DFT results

a-SiO₂ (4.1 OH/nm²) bearing O-MoOF₃* from O-H* + MoOF₄ → O-MoOF₃* + HF, H2 adsorbed, at a gas pressure of 10 Pa, in a 1.45 nm² simulation cell by transition-state theory on HSE06-D3(BJ)//r2SCAN+rVV10 (remark: not checked against measurements; one patch of a glass that a learned potential made; the slab has a lower form) => log10 of the equilibrium fractional coverage by the intact molecule, ignoring reactions (250 °C) -6.7
amorphous Si₃N₄ surface with 4.3 NH₂ nm⁻² and 4.3 NH nm⁻², TiCl4 adsorbed on a full inhibitor layer of acetylacetone (enol) (bound by Hacac + NH2* → C5H7O2* + NH3; 3.4 per nm²), less one molecule per cell,, at a gas pressure of 10 Pa, in a 1.16 nm² simulation cell by transition-state theory on HSE06-D3(BJ)//r2SCAN+rVV10 (remark: not checked against measurements; one patch of a glass that a learned potential made; the slab has a lower form; with estimated vibrations) => log10 of the equilibrium fractional coverage by the intact molecule, ignoring reactions (250 °C) -3.9